Simulation summary

| Formula | Space group | Case | Functional | Remark | Result |
|---|---|---|---|---|---|
| Li4WO5 | #2 | H in an interstitial position (H_i) | r2SCAN with HSE06 band edges | further charges may be stable | transition level above valence band (+1/0) 3.75 eV; transition level below conduction band (+1/0) 1.31 eV |
| Y4Al2O9 | #14 | (001) facet, half a plane of O termination above O, Y, Y, O, O, Al, AlO3, Y, Y, O, O, O, O, Y, Y, AlO3, Al, O, O, Y, Y, O and 2 O | DFT (r2SCAN) | - | outer atoms move out from slab middle (O) 0.00 Å |